Simulation summary

Calculations on the (100) surface of SnBi (I-4m2) (9.3 Å film) with PBEsol yield a surface energy of 0.40 J/m².
With PET-OMat-S (machine-learned potential), we obtain for a (100) slab of O'3-NaNiO<sub>2</sub> (C2/m, monoclinic) (10.0 Å film) a surface energy of 1.06 J/m².